Calculated properties

With ωB97M-V/C-PCM//B3LYP-D4, we obtain for Si–Si bond scission by OH⁻ in water for the silicon model cluster Si(OH)₃–SiH₂SiH₃ (microsolvated by 3 extra waters, 1 mol/L etchant, associative route) (remark: this method missed its lab check; the change with temperature is unreliable) a log10(k_Eyring/s⁻¹) per bond at 80 °C with 1 mol/L etchant of 5.9.
Calculations on the aqueous cleavage of the Si-O bond of Si(OH)-O at a corner of the cube Si8O12, whose other corners bear H (a cluster model of SiO2) by HF (microsolvated by 3 extra waters, 1 mol/L etchant, associative route) with r2SCAN-D4/SMD//B3LYP-D4 (remark: this method missed its lab check; the change with temperature is unreliable) yield a log10(k_Eyring/s⁻¹) per bond at 80 °C with 1 mol/L etchant of 3.2.
With LC-ωPBE-D3(BJ)/SMD//B3LYP-D4, we obtain for aqueous-phase Si–O bond cleavage by H2O in a Si(CH₃)F₂-OSiH₃ cluster model of low-k organosilicate glass (microsolvated by 3 additional waters, in pure water, associative channel) (remark: this method missed its lab check; the change with temperature is unreliable) a log10 k (Eyring, per bond, k in s⁻¹, 80 °C, pure water) of 1.0 and a log10 k (Eyring, per bond, k in s⁻¹, 160 °C, pure water) of 1.6.
With PBE0-D3(BJ)/SMD//B3LYP-D4, we obtain for the aqueous oxidation of the Ge-Ge bond of Ge(OGeH3)2(GeH3)-GeH3 (a cluster model of germanium under its native oxide) by HO2⁻ (multistep oxidation in 1 M etchant with 3 extra explicit solvent waters) (remark: this method missed its lab check; the change with temperature is unreliable; ωB97M-V's barriers for Ge and SiGe are far above those from measured etch rates) a log10(k_Eyring/s⁻¹) per bond at 80 °C with 1 mol/L etchant of 2.0.
With ωB97M-V/C-PCM//B3LYP-D4, we obtain for the cleavage of the Si–N bond of the silicon nitride cluster model SiF₃-NHSi(OH)₃ by H₃PO₄ in aqueous solution (microsolvated by 3 extra waters, 1 mol/L etchant, associative route) (remark: this method missed its lab check; the change with temperature is unreliable; another path, with a much lower barrier, may be taken instead; ωB97M-V's Si-N barriers are far below those from measured etch rates) a log10(k_Eyring/s⁻¹) per bond at 80 °C with 1 mol/L etchant of 4.9 and a log10(k_Eyring/s⁻¹) per bond at 160 °C with 1 mol/L etchant of 4.2.
Calculations on the aqueous cleavage of the Si-O bond of Si(CH3)2-O in the ring Si(CH3)2O(SiH2O)2 (a cluster model of a low-k organosilicate) by HF with H3O⁺ (reactants plus 3 explicit H2O, preformed etchant complex conc. 1 M, direct non-adduct route) with PBE0-D3(BJ)/SMD//B3LYP-D4 (remark: this method missed its lab check; the change with temperature is unreliable) yield a log10 of the Eyring rate constant per bond (s⁻¹) at 80 °C and 1 M preassociated etchant of -1.7.
Calculations on OH⁻-mediated Ta–O bond scission in the Ta₂O₅ model cluster TaO(OH)₂-OTaO(OH)₂ in water (hydrolysis in 1 M etchant with 4 extra explicit solvent waters) with ωB97M-V/C-PCM//B3LYP-D4 (remark: this method missed its lab check; the change with temperature is unreliable; the metal has fewer neighbors than in many solids, so may react far more easily than its film; the metal may hold too few waters; ωB97M-V's barriers on metals are below measured ones; forms with a further bridge, which can be much lower, were left out) yield a log10(k_Eyring/s⁻¹) per bond at 80 °C with 1 mol/L etchant of 2.3.
With LC-ωPBE-D3(BJ)/SMD//B3LYP-D4, we obtain for the aqueous cleavage of the Si-C bond of Si(OH)F2-CH2SiH3 (a cluster model of SiC or SiCO) by F⁻ with NH4⁺ (3 extra explicit H2O, [preassociated etchant] = 1 M, associative mechanism) (remark: this method missed its lab check; the change with temperature is unreliable; B3LYP-D4 and ωB97M-V disagree, so the saddle may be misplaced) a log10 of the Eyring rate constant per bond (s⁻¹) at 80 °C and 1 M preassociated etchant of -9.9.
With DLPNO-CCSD(T)/CBS//B3LYP-D4 plus ωB97M-V/SMD solvation, we obtain for Si-Si bond cleavage in SiH₂(NH₂)-SiH₃ by HF₂⁻ in aqueous solution (Si-rich SiN_x cluster model) (microsolvated by 3 extra waters, 1 mol/L etchant, associative route) (remark: this method missed its lab check; the change with temperature is unreliable) a log10(k_Eyring/s⁻¹) per bond at 80 °C with 1 mol/L etchant of 4.4.
With PBE0-D3(BJ)/SMD//B3LYP-D4, we obtain for the aqueous oxidation of the Si-Si bond of Si(OH)2-Si on an edge of a ten-atom cage cut from silicon and capped with H, as on a (100) face (a cluster model of silicon) by ClO⁻ (3 further explicit waters, etchant at 1 mol/L, one-step oxidation) (remark: this method missed its lab check; the change with temperature is unreliable; only the oxidant's O transfer was searched, and its Cl transfer may be much faster) a log10(k_Eyring/s⁻¹) per bond at 80 °C with 1 mol/L etchant of 5.3.
With ωB97M-V/C-PCM//B3LYP-D4, we obtain for the aqueous oxidation of the Ge-H bond of GeH2(GeH3)-H (a cluster model of germanium) by H2O2 with F⁻ (concerted oxidation pathway, 3 extra explicit waters, 1 mol L⁻¹ pre-associated etchant) (remark: this method missed its lab check; the change with temperature is unreliable; B3LYP-D4 and ωB97M-V disagree, so the saddle may be misplaced; probably too high, as this functional overestimates saddles with a long O-O bond; ωB97M-V's barriers for Ge and SiGe are far above those from measured etch rates) a log10 of the Eyring rate constant per bond (s⁻¹) at 80 °C and 1 M preassociated etchant of -14.6.
Calculations on the cleavage of the Si–N bond of the silicon nitride cluster model Si(OH)₃-NHSiH₃ by HF in aqueous solution (microsolvated by 2 extra waters, 1 mol/L etchant, associative route) with LC-ωPBE-D3(BJ)/SMD//B3LYP-D4 (remark: this method missed its lab check; the change with temperature is unreliable; ωB97M-V's Si-N barriers are far below those from measured etch rates) yield a log10(k_Eyring/s⁻¹) per bond at 80 °C with 1 mol/L etchant of 2.6.
With r2SCAN-D4/SMD//B3LYP-D4, we obtain for the aqueous cleavage of the Si-O bond of Si(OH)3-OGe(OH)3 (a cluster model of SiGe's oxide) by two HF (3 extra explicit H2O, [preassociated etchant] = 1 M, associative mechanism) (remark: this method missed its lab check; the change with temperature is unreliable; a lower path may exist) a log10 of the Eyring rate constant per bond (s⁻¹) at 80 °C and 1 M preassociated etchant of 4.5.
With ωB97M-V/C-PCM//B3LYP-D4, we obtain for the aqueous cleavage of the Ga-O bond of Ga(OH)2(H2O)-OZn(OH)(H2O)2 (a cluster model of an oxide of In, Ga, Zn or Sn, such as IGZO or ITO) by acid hydrolysis with H3O⁺ (hydrolysis in 1 M etchant with 3 extra explicit solvent waters) (remark: this method missed its lab check; the change with temperature is unreliable; the metal has fewer neighbors than in many solids, so may react far more easily than its film; the metal may hold too few waters; ωB97M-V's barriers on metals are below measured ones; forms with a further bridge, which can be much lower, were left out) a log10(k_Eyring/s⁻¹) per bond at 80 °C with 1 mol/L etchant of 4.1 and a log10(k_Eyring/s⁻¹) per bond at 160 °C with 1 mol/L etchant of 5.7.
Calculations on the breaking of the Si-O bond in a cluster model of SiO₂, Si(OH)₃-OSi(OH)₃, on reaction with HF in the aqueous phase (etchant 1 mol dm⁻³, 1 additional explicit solvent water, associative mechanism) with r2SCAN-D4/SMD//B3LYP-D4 (remark: this method missed its lab check; the change with temperature is unreliable) yield a log10(k_Eyring/s⁻¹) per bond at 80 °C with 1 mol/L etchant of 2.9.
Calculations on the aqueous oxidation of the Si-Si bond of Si(OH)3-SiF3 (a cluster model of silicon) by peracetic acid (3 further explicit waters, etchant at 1 mol/L, multistep oxidation) with LC-ωPBE-D3(BJ)/SMD//B3LYP-D4 (remark: this method missed its lab check; the change with temperature is unreliable) yield a log10(k_Eyring/s⁻¹) per bond at 80 °C with 1 mol/L etchant of 3.9.
Calculations on hydrolysis of the Si–O bond in SiF₃-OHf(OH)₃ (hafnium silicate cluster model) by water in aqueous solution (microsolvated by 3 additional waters, in pure water, associative channel) with r2SCAN-D4/SMD//B3LYP-D4 (remark: this method missed its lab check; the change with temperature is unreliable; the metal has fewer neighbors than in many solids, so may react far more easily than its film; the metal may hold too few waters; forms with a further bridge, which can be much lower, were left out) yield a log10 k (Eyring, per bond, k in s⁻¹, 80 °C, pure water) of 6.1 and a log10 k (Eyring, per bond, k in s⁻¹, 160 °C, pure water) of 7.2.
With ωB97M-V/C-PCM//B3LYP-D4, we obtain for H₃O⁺-assisted Si–O bond scission by HF in the gallium silicate cluster Si(OH)₃-OGa(OH)₂(H₂O) in water (3 extra explicit H2O, [preassociated etchant] = 1 M, associative mechanism) (remark: this method missed its lab check; the change with temperature is unreliable; the metal has fewer neighbors than in many solids, so may react far more easily than its film; the metal may hold too few waters; forms with a further bridge, which can be much lower, were left out) a log10 of the Eyring rate constant per bond (s⁻¹) at 80 °C and 1 M preassociated etchant of 3.3.
With PBE0-D3(BJ)/SMD//B3LYP-D4, we obtain for F⁻-assisted Ge–Si bond oxidation by H₂O₂ in water for the GeH₂(OH)-SiH₃ cluster model of SiGe (multi-step oxidation pathway, 3 extra explicit waters, 1 mol L⁻¹ pre-associated etchant) (remark: this method missed its lab check; the change with temperature is unreliable; ωB97M-V's barriers for Ge and SiGe are far above those from measured etch rates) a log10 of the Eyring rate constant per bond (s⁻¹) at 80 °C and 1 M preassociated etchant of 1.1.
Calculations on the OH⁻-induced splitting of the Zr–O bond in a water-solvated zirconium silicate cluster (Zr(OSiH₃)₂(OH)-OSiH₃) (hydrolysis in 1 M etchant with 3 extra explicit solvent waters) with LC-ωPBE-D3(BJ)/SMD//B3LYP-D4 (remark: this method missed its lab check; the change with temperature is unreliable; the vibrations don't confirm a saddle; the metal has fewer neighbors than in many solids, so may react far more easily than its film; the metal may hold too few waters; ωB97M-V's barriers on metals are below measured ones; forms with a further bridge, which can be much lower, were left out) yield a log10(k_Eyring/s⁻¹) per bond at 80 °C with 1 mol/L etchant of 5.3.
Calculations on the aqueous oxidation of the Si-C bond of SiF3-CH2SiH3 (a cluster model of SiC or SiCO) by H2O2 with F⁻ (3 further explicit waters, etchant at 1 mol/L, its parts already together, multistep oxidation) with ωB97M-V/C-PCM//B3LYP-D4 (remark: this method missed its lab check; the change with temperature is unreliable; probably too high, as this functional overestimates saddles with a long O-O bond) yield a log10 of the Eyring rate constant per bond (s⁻¹) at 80 °C and 1 M preassociated etchant of -4.3.
Calculations on the aqueous cleavage of the Si-N bond of SiF3-NHSi(NH2)3 (a cluster model of silicon nitride) by HF2⁻ (3 further explicit waters, etchant at 1 mol/L, associative path) with ωB97M-V/C-PCM//B3LYP-D4 (remark: this method missed its lab check; the change with temperature is unreliable; another path, with a much lower barrier, may be taken instead; ωB97M-V's Si-N barriers are far below those from measured etch rates) yield a log10(k_Eyring/s⁻¹) per bond at 80 °C with 1 mol/L etchant of 4.0.
With PBE0-D3(BJ)/SMD//B3LYP-D4, we obtain for the breaking of the Ge-O bond in a cluster model of SiGe, GeH(SiH₃)₂-OH, on reaction with HCl in the aqueous phase (3 extra explicit H2O, [preassociated etchant] = 1 M, associative mechanism) (remark: this method missed its lab check; the change with temperature is unreliable) a log10 of the Eyring rate constant per bond (s⁻¹) at 80 °C and 1 M preassociated etchant of 8.8.
With LC-ωPBE-D3(BJ)/SMD//B3LYP-D4, we obtain for the aqueous-phase hydrolysis of the Si-O linkage by H₃O⁺ in the SiF₃-OSiH₃ cluster representing SiO₂ (etchant 1 mol dm⁻³, 1 additional explicit solvent water, associative mechanism) (remark: this method missed its lab check; the change with temperature is unreliable; with so few waters the barrier may be far off) a log10(k_Eyring/s⁻¹) per bond at 80 °C with 1 mol/L etchant of -4.5 and a log10(k_Eyring/s⁻¹) per bond at 160 °C with 1 mol/L etchant of -2.9.
With r2SCAN-D4/SMD//B3LYP-D4, we obtain for Hf(NH₂)₃-NHHf(NH₂)₃, a cluster model of N-rich hafnium nitride, undergoing aqueous Hf-N bond cleavage by H₃PO₄ (1 M etchant, 3 more waters treated explicitly, bond from the metal to the incoming group forms first) (remark: this method missed its lab check; the change with temperature is unreliable; the metal has fewer neighbors than in many solids, so may react far more easily than its film; the metal may hold too few waters; ωB97M-V's barriers on metals are below measured ones; forms with a further bridge, which can be much lower, were left out) a log10(k_Eyring/s⁻¹) per bond at 80 °C with 1 mol/L etchant of 2.4 and a log10(k_Eyring/s⁻¹) per bond at 160 °C with 1 mol/L etchant of 4.4.
Calculations on the aqueous cleavage of the Si-Si bond of SiH(OSiH3)(SiH3)-SiH3 (a cluster model of silicon's native oxide) by acid hydrolysis with H3O⁺ (3 additional explicit water molecules, 1 M etchant, direct pathway without adduct formation) with DLPNO-CCSD(T)/CBS//B3LYP-D4 plus ωB97M-V/SMD solvation (remark: this method missed its lab check; the change with temperature is unreliable; probably too high, as the hydronium must stay beside the bond) yield a log10(k_Eyring/s⁻¹) per bond at 80 °C with 1 mol/L etchant of -15.5 and a log10(k_Eyring/s⁻¹) per bond at 160 °C with 1 mol/L etchant of -12.2.
Calculations on the aqueous oxidation of the Si-Ge bond in Si(GeH₃)₂(OH)-GeH₃, a cluster model of SiGe, by peracetic acid with HF (multi-step oxidation pathway, 3 extra explicit waters, 1 mol L⁻¹ pre-associated etchant) with LC-ωPBE-D3(BJ)/SMD//B3LYP-D4 (remark: this method missed its lab check; the change with temperature is unreliable; ωB97M-V's barriers for Ge and SiGe are far above those from measured etch rates) yield a log10 of the Eyring rate constant per bond (s⁻¹) at 80 °C and 1 M preassociated etchant of -3.7.
With ωB97M-V/C-PCM//B3LYP-D4, we obtain for Si–Si oxidation by HO₂⁻(aq) in silicon modeled as the SiH(SiH₃)₂-SiH₃ cluster (multistep oxidation in 1 M etchant with 4 extra explicit solvent waters) (remark: this method missed its lab check; the change with temperature is unreliable) a log10(k_Eyring/s⁻¹) per bond at 80 °C with 1 mol/L etchant of 4.9.
Calculations on water-induced In–As bond scission in aqueous In(OH)₂(H₂O)-AsH₂ (a molecular model of InAs) (hydrolysis pathway, in pure water, 2 extra water molecules treated explicitly) with PBE0-D3(BJ)/SMD//B3LYP-D4 (remark: this method missed its lab check; the change with temperature is unreliable; the metal has fewer neighbors than in many solids, so may react far more easily than its film; the metal may hold too few waters; ωB97M-V's barriers on metals are below measured ones) yield a log10 k (Eyring, per bond, k in s⁻¹, 80 °C, pure water) of -1.6 and a log10 k (Eyring, per bond, k in s⁻¹, 160 °C, pure water) of -0.4.
Calculations on the aqueous cleavage of the Ti-O bond of Ti(OH)3-OTi(OH)3 (a cluster model of TiO2) by acid hydrolysis with H3O⁺ (4 further explicit waters, etchant at 1 mol/L, hydrolysis) with r2SCAN-D4/SMD//B3LYP-D4 (remark: this method missed its lab check; the change with temperature is unreliable; the metal has fewer neighbors than in many solids, so may react far more easily than its film; the metal may hold too few waters; ωB97M-V's barriers on metals are below measured ones; forms with a further bridge, which can be much lower, were left out) yield a log10(k_Eyring/s⁻¹) per bond at 80 °C with 1 mol/L etchant of 4.6 and a log10(k_Eyring/s⁻¹) per bond at 160 °C with 1 mol/L etchant of 6.1.
Calculations on the wet chemical oxidation of the In-P bond in InP (cluster model In(OH)₂(H₂O)-PH₂) by aqueous H₂O₂ (multistep oxidation in 1 M etchant with 3 extra explicit solvent waters) with ωB97M-V/SMD//B3LYP-D4 (remark: this method missed its lab check; B3LYP-D4 and ωB97M-V disagree, so the saddle may be misplaced; probably too high, as this functional overestimates saddles with a long O-O bond; the metal has fewer neighbors than in many solids, so may react far more easily than its film; the metal may hold too few waters; ωB97M-V's barriers on metals are below measured ones) yield a log10(k_Eyring/s⁻¹) per bond at 25 °C with 1 mol/L etchant of -9.0.
Calculations on the aqueous reaction of the OH⁻ ion with B(OH)₂-OSi(OH)₃ (a model cluster for borosilicate glass) that breaks the B–O bond (etchant 1 mol dm⁻³, 1 additional explicit solvent water, associative mechanism) with ωB97M-V/C-PCM//B3LYP-D4 (remark: this method missed its lab check; the change with temperature is unreliable; with so few waters the barrier may be far off) yield a log10(k_Eyring/s⁻¹) per bond at 80 °C with 1 mol/L etchant of 5.3.